* cubic intermetallic ZrFe<sub>2</sub>Ga (space group Fm-3m), cell parameters taken from TiFe<sub>2</sub>Ga: MS2 net magnetic moment 0.16 μB per atom
* Sr2CuCoSi2 (space group P-4m2): DFT-r2SCAN net magnetic moment 0.21 μB per atom
* hexagonal titanium germanide (TiGe) (space group P-6m2): HISS net magnetic moment 0.61 μB per atom
* hexagonal vanadium iron antimonide (VFeSb) (space group P6<sub>3</sub>/mmc), +3% [1-100] uniaxial strain, lateral dimensions fixed: DFT-PBEsol (remark: doubtful) net magnetic moment 0.19 μB per atom
* tetragonal intermetallic Pt<sub>2</sub>CoIn (space group P4/mmm), cell parameters taken from Pt<sub>2</sub>AuIn: DFT-r2SCAN net magnetic moment 0.53 μB per atom
* tetragonal titanium cobalt hydride (Ti<sub>2</sub>CoH<sub>2</sub>) (space group I4/mmm): r2SCAN+SOC net magnetic moment 0.20 μB per atom
* PtIrCu2 (space group Fm-3m), on the lattice of PtAgCu2: PBEsol+SOC (remark: doubtful) net magnetic moment 0.03 μB per atom
* cubic spinel MgV<sub>2</sub>O<sub>4</sub>, +1.6% axial strain in the [001] direction: MS-B86bl (remark: not the ground state) net magnetic moment 0.57 μB per atom
* cubic niobium iron phosphide (NbFeP) (space group F-43m), cell parameters taken from NbFeAs: DFT-HSE06 net magnetic moment 0.00 μB per atom
* tetragonal scandium chromium nitride (Sc<sub>2</sub>CrN<sub>3</sub>) (space group I4/mmm): rVV10 (remark: not the ground state) net magnetic moment 0.47 μB per atom
* triclinic gadolinium copper oxide (Gd<sub>3</sub>CuO<sub>6</sub>) (space group P-1): DFT-PBEsol net magnetic moment 2.10 μB per atom
* MgCdHgCuO4 (space group Cm): DFT-r2SCAN net magnetic moment 0.13 μB per atom
* PdPtNi8 (space group P4/m): DFT-PBEsol net magnetic moment 0.59 μB per atom
* CdNiC2O6 (space group R-3), -2% biaxial strain in the (0001) plane: DFT-PBEsol net magnetic moment 0.20 μB per atom
* tetragonal calcium molybdenum oxide (CaMo<sub>2</sub>O<sub>4</sub>) (space group I4<sub>1</sub>/amd), +1.2% axial strain in the [100] direction: r2SCANh net magnetic moment 0.00 μB per atom
* orthorhombic titanium tantalum oxide (Ti<sub>3</sub>TaO<sub>7</sub>) (space group C222<sub>1</sub>): PBEsol+U net magnetic moment 0.18 μB per atom
* rhombohedral caesium hexafluoroosmate(V) (space group R-3), +1.5% axial strain in the [1-100] direction: r2SCAN0 net magnetic moment 0.38 μB per atom
* Ti2CuAl3 (space group R-3m): r2SCAN+D3(BJ) net magnetic moment 0.30 μB per atom
* monoclinic copper chromium indium oxide (Cu<sub>2</sub>CrInO<sub>4</sub>) (space group C2/m): AM05+U (remark: not the ground state) net magnetic moment 0.00 μB per atom
* Pt8NiPd (space group P4/m), +1.6% biaxial strain in the (001) plane: DFT-HSE06 net magnetic moment 0.55 μB per atom
* tetragonal intermetallic Pd<sub>3</sub>FeAg<sub>2</sub> (space group P4/mmm): WC net magnetic moment 0.63 μB per atom
* trigonal intermetallic MnRu<sub>3</sub>Ga<sub>2</sub> (space group P-3m1): DFT (LDA) net magnetic moment 0.40 μB per atom
* cubic magnesium manganese oxide (Mg<sub>3</sub>MnO<sub>4</sub>) (space group Pm-3m): DFT-PBEsol net magnetic moment 0.00 μB per atom
* tetragonal intermetallic BaEu<sub>4</sub>Y (space group P4/mmm): DFT-r2SCAN net magnetic moment 5.27 μB per atom
* trigonal intermetallic Fe<sub>7</sub>Al<sub>2</sub> (space group P-3m1): WC net magnetic moment 1.52 μB per atom
* AuO2F6 (space group P-1), at 2 GPa: vdW-DF-C09 net magnetic moment 0.11 μB per atom
* monoclinic chromium bismuth oxide (CrBiO<sub>4</sub>) (space group C2/c): r2SCAN+rVV10 net magnetic moment 0.17 μB per atom
* tetragonal lithium iron iodide (LiFeI<sub>4</sub>) (space group I-4): DFT-HSE06 net magnetic moment 0.00 μB per atom
* cubic intermetallic PdMn<sub>7</sub> (space group Fm-3m), under biaxial strain of -2% in the (001) plane: DFT-HSE06 (remark: doubtful: the cells may be in different spin or electronic states, so their differences needn't come from the stated change) net magnetic moment 1.19 μB per atom
* tetragonal intermetallic TiCu<sub>2</sub>Pd (space group P4/mmm): optB86b-vdW net magnetic moment 0.30 μB per atom
* orthorhombic intermetallic MnCoNi<sub>4</sub> (space group Pmm2): vdW-DF2 net magnetic moment 1.19 μB per atom
* hexagonal intermetallic Mo<sub>3</sub>Rh<sub>2</sub>Co (space group P-6m2), at 2 GPa: PBEsol+SOC net magnetic moment 0.07 μB per atom